| Compound | Space group | Theory | Remark | Energy of mixing from HfSnSe2Te2 and ZrSnSe2Te2 in the P-3m1 structure [meV/atom] |
|---|---|---|---|---|
| HfZrSn2Se4Te4 | C2/m | DFT-LDA | doubtful: it includes the strain energy of another functional's geometry | 0.041 |